Relaxed structures from a DFT study of the aqueous cleavage of the Si-O bond of Si(NH2)3-OSiH3 (a cluster model of silicon oxynitride) by F⁻ with NH4⁺; 3 further explicit waters, its parts already together

They can include metastable forms and fragments. Learned potentials proposed many of the starting structures.

The reactants' complex (1 F, 19 H, 4 N, 4 O and 2 Si atoms, singlet), relaxed in B3LYP-D4 in a continuum of water:
30
pbc="F F F"
N 1.003 1.122 0.314
Si -0.647 0.914 0.709
N -1.477 0.193 -0.626
N -0.902 -0.186 2.016
O -1.176 2.439 1.045
Si -2.449 3.385 1.47
F 2.809 -1.159 0.356
N -0.165 -2.345 -1.214
O 2.397 -1.503 -2.112
O 1.415 1.095 -2.542
O 0.835 -2.448 1.447
H 1.462 1.957 0.675
H 1.642 0.315 0.376
H -2.446 -0.086 -0.462
H -1.437 0.711 -1.505
H -0.588 0.119 2.939
H -1.834 -0.593 2.111
H -3.428 3.457 0.357
H -3.124 2.833 2.672
H -1.937 4.742 1.769
H 0.113 -2.64 -0.252
H 1.638 -1.977 1.081
H 0.708 -2.163 -1.75
H -0.703 -1.447 -1.112
H 2.642 -1.385 -1.134
H 1.219 1.219 -1.582
H 1.811 0.197 -2.56
H 3.123 -1.991 -2.524
H -0.733 -3.063 -1.672
H 0.231 -1.713 1.711

The products' complex (1 F, 19 H, 4 N, 4 O and 2 Si atoms, singlet), relaxed in B3LYP-D4 in a continuum of water:
30
pbc="F F F"
N 1.349 0.062 -0.756
Si 0.122 -1.404 -0.96
N -1.009 -3.001 -1.115
N 0.317 -1.378 -2.652
O -0.308 0.95 1.741
Si -0.136 2.553 1.698
F 1.128 -2.328 -0.018
N 0.189 2.356 -2.074
O -2.081 -0.11 3.438
O 1.445 -0.854 2.684
O -1.07 -0.672 -0.103
H 1.462 0.32 0.229
H 0.99 0.923 -1.251
H -0.547 -3.788 -1.582
H -1.29 -3.333 -0.188
H -0.141 -2.017 -3.294
H 1.462 -1.501 1.961
H -0.289 3.179 3.048
H 1.209 2.972 1.194
H -1.139 3.219 0.81
H 0.549 3.26 -1.761
H 0.81 -0.153 2.366
H 2.285 -0.142 -1.119
H -1.876 -2.817 -1.63
H -1.413 0.295 2.814
H 0.861 -0.675 -3.144
H -0.799 0.029 0.582
H -1.552 -0.644 4.047
H 0.286 2.338 -3.091
H -0.815 2.36 -1.876

An intermediate (1 F, 19 H, 4 N, 4 O and 2 Si atoms, singlet), relaxed in B3LYP-D4 in a continuum of water:
30
pbc="F F F"
N 1.03 -1.244 2.25
Si 0.018 -0.889 0.878
N -0.061 -1.901 -0.543
N 1.537 0.079 0.051
O -0.822 0.558 0.802
Si -2.359 1.006 1.161
F -1.313 -1.721 1.584
N -0.095 3.579 -1.007
O 0.611 1.323 -2.462
O -1.576 -0.462 -2.421
O 2.51 -3.572 1.538
H 1.807 -0.628 2.483
H 0.558 -1.534 3.105
H 0.78 -2.043 -1.1
H -0.539 -2.794 -0.427
H 1.275 0.475 -0.872
H 1.829 0.874 0.626
H -3.358 0.209 0.407
H -2.64 0.879 2.614
H -2.503 2.432 0.776
H 0.092 4.472 -1.469
H 0.428 3.59 -0.128
H -1.085 3.582 -0.754
H -1.085 -1.03 -1.762
H 2.13 -3.876 0.7
H 2.37 -0.501 -0.09
H -1.645 -1.006 -3.22
H -0.195 0.766 -2.529
H 1.976 -2.768 1.774
H 0.326 2.145 -1.966

An intermediate (1 F, 19 H, 4 N, 4 O and 2 Si atoms, singlet), relaxed in B3LYP-D4 in a continuum of water:
30
pbc="F F F"
N 1.314 0.167 1.823
Si 0.368 0.994 0.639
N -0.843 -0.539 0.545
N 1.606 2.536 0.757
O -0.882 1.976 1.128
Si -2.058 2.979 0.589
F 0.29 -2.923 -0.299
N 0.005 -1.098 -2.556
O 2.667 -1.908 0.195
O -1.993 -4.094 -0.652
O 0.685 0.963 -0.973
H 1.996 0.663 2.392
H 0.907 -0.594 2.364
H -0.39 -1.44 0.269
H -1.308 -0.702 1.443
H 1.621 2.973 1.684
H 2.573 2.283 0.528
H -1.467 4.135 -0.132
H -2.973 2.259 -0.334
H -2.824 3.469 1.758
H 0.119 -1.918 -1.946
H -1.108 -3.647 -0.534
H -0.945 -1.124 -2.934
H -1.595 -0.376 -0.13
H 2.378 -1.146 0.741
H 1.338 3.268 0.093
H -2.31 -3.791 -1.515
H 1.806 -2.353 -0.022
H 0.383 0.196 -1.571
H 0.642 -1.207 -3.348

An intermediate (1 F, 19 H, 4 N, 4 O and 2 Si atoms, singlet), relaxed in B3LYP-D4 in a continuum of water:
30
pbc="F F F"
N -1.639 -0.098 -1.09
Si -0.407 -0.965 -0.096
N -1.652 -2.439 0.373
N 1.012 0.361 -0.437
O 0.131 -1.889 -1.479
Si 1.206 -3.096 -1.664
F 0.769 -1.789 0.898
N 1.834 3.277 1.743
O -0.873 2.706 1.373
O -1.021 2.565 -1.448
O -0.922 -0.056 1.315
H -1.276 1.59 -1.417
H -2.516 0.064 -0.595
H -2.07 -2.86 -0.461
H -1.188 -3.194 0.887
H 0.626 1.243 -0.79
H 1.534 0.58 0.414
H 2.6 -2.676 -1.351
H 0.886 -4.283 -0.825
H 1.177 -3.529 -3.087
H 2.021 4.099 2.322
H -0.991 2.797 -0.493
H -1.869 -0.582 -1.958
H -2.421 -2.109 0.961
H 0.093 2.915 1.52
H 1.692 0.037 -1.129
H -0.443 -0.317 2.113
H -0.914 1.718 1.367
H 2.303 3.439 0.848
H 2.319 2.493 2.187

An intermediate (1 F, 19 H, 4 N, 4 O and 2 Si atoms, singlet), relaxed in B3LYP-D4 in a continuum of water:
30
pbc="F F F"
N -1.365 -2.061 1.444
Si -0.354 -1.059 0.472
N 0.052 -1.379 -1.213
N 1.173 -2.371 0.956
O -1.654 0.046 0.047
Si -3.101 -0.122 -0.694
F 1.058 2.524 0.113
N 1.394 1.023 -2.047
O -1.461 2.742 0.898
O 3.386 2.708 1.3
O 0.625 0.084 1.2
H -2.297 -1.765 1.717
H -1.04 -2.839 2.009
H 0.608 -2.2 -1.444
H -0.716 -1.321 -1.881
H 1.367 -2.35 1.961
H 2.046 -2.105 0.493
H -3.616 1.224 -1.05
H -4.097 -0.786 0.189
H -2.981 -0.93 -1.938
H 2.388 0.885 -2.255
H 3.425 1.943 1.893
H 0.933 1.405 -2.878
H 0.948 0.093 -1.788
H 1.285 1.691 -1.232
H 0.989 -3.348 0.709
H 2.496 2.64 0.863
H -1.62 1.796 0.696
H -0.516 2.839 0.628
H 0.647 0.994 0.831
